First-principles data

Task: estimate the Stillinger-Weber (force field) result for ordered HgS0.4Se0.4Te0.2 (I-4m2, tetragonal).
Answer: lowest optical phonon at the zone centre (negative if imaginary) 35.28 cm⁻¹

Task: estimate the MEAM (force field) result for CoNi4 (C2/m, monoclinic).
Answer: lowest optical phonon at the zone centre (negative if imaginary) 176.6 cm⁻¹

Task: estimate the PET-MAD-S 1.6 (machine-learned potential) result for AgCu5Pt4 (P4/mmm, tetragonal).
Answer: lowest optical phonon at the zone centre (negative if imaginary) 42.10 cm⁻¹

Task: estimate the DFT (PBEsol) result for CoFeNi4 (Pmm2, orthorhombic).
Answer: lowest optical phonon at the zone centre (negative if imaginary) 108.0 cm⁻¹

Q: What does DFT (PBEsol) give for Mg6Pd5Sn (Immm)?
A: The lowest optical phonon at the zone centre (negative if imaginary) is 57.02 cm⁻¹.

Q: What does DFT (PBEsol) give for Cu2Ni3Ru2 (R-3m, rhombohedral)?
A: The lowest optical phonon at the zone centre (negative if imaginary) is 56.31 cm⁻¹.

Q: What does MACE-MPA-0 (machine-learned potential) give for Y3Rh2Ag (P4/mmm)?
A: The lowest optical phonon at the zone centre (negative if imaginary) is 57.23 cm⁻¹.

Q: What does EAM (force field) give for Ag2AuPt (P-6m2, hexagonal)?
A: The lowest optical phonon at the zone centre (negative if imaginary) is 37.16 cm⁻¹.

Task: estimate the DFT (PBEsol) result for Au3InSc4 (R-3m, rhombohedral).
Answer: lowest optical phonon at the zone centre (negative if imaginary) 24.53 cm⁻¹

Q: What does PET-OMAD-S (machine-learned potential) give for AsBaBiCaCd (Cmc21, orthorhombic)?
A: The lowest optical phonon at the zone centre (negative if imaginary) is 40.57 cm⁻¹.

Task: estimate the PET-MAD-S 1.6 (machine-learned potential) result for AlIn8 (I4/mmm, tetragonal).
Answer: lowest optical phonon at the zone centre (negative if imaginary) 16.24 cm⁻¹

Task: estimate the PET-OMat-S (machine-learned potential) result for MgSc2Ni (P4/mmm).
Answer: lowest optical phonon at the zone centre (negative if imaginary) 131.1 cm⁻¹